DFT-r2SCAN predicts that NiRh2Sn4 in R-3m has a heat of formation of -0.32 eV per atom.

DFT-r2SCAN gives Ca2PdF6 in P42/mnm a NN Pd–F separation of 2.18 Å and a NN Ca–F separation of 2.24 Å.